First-principles data

Within r²SCAN+rVV10, ε-FeO(OH) in #31 is found to have a maximum local magnetic moment of 3.76 μB and an energy change from FM to the most stable non-FM ordering of -293 meV per magnetic atom. Measurements on FeO(OH) (goethite, Pnma) find an ordered moment of 3.8 μB (for Fe).

Within DFT-r2SCAN, tetragonal Sr$_{3}$Mn$_{2}$Ni$_{4}$P$_{6}$ in #139 is found to have a maximum local magnetic moment of 3.57 μB, a magnetization of 0.00 T, a spin polarization ratio at the Fermi energy (absolute value) of 0.0 % and an energy change from FM to the most stable non-FM ordering of -457 meV per magnetic atom.